{"formula": "Mg2VO3", "sg": "Imm2", "xc": "r²SCAN", "net magnetic moment μ [μB/atom]": 0.2}
{"formula": "Bi2Te3 (bismuth telluride)", "sg": "R-3m, No. 166", "xc": "PBE", "net magnetic moment μ [μB/atom]": 0.0}
{"formula": "MgZnVO4", "sg": "P4122", "xc": "r²SCAN+U", "remark": "the magnetic order is undecided", "net magnetic moment μ [μB/atom]": 0.0}
{"formula": "La2BiO3Br3", "sg": "Pmmn, No. 59", "xc": "r²SCAN", "net magnetic moment μ [μB/atom]": 0.0}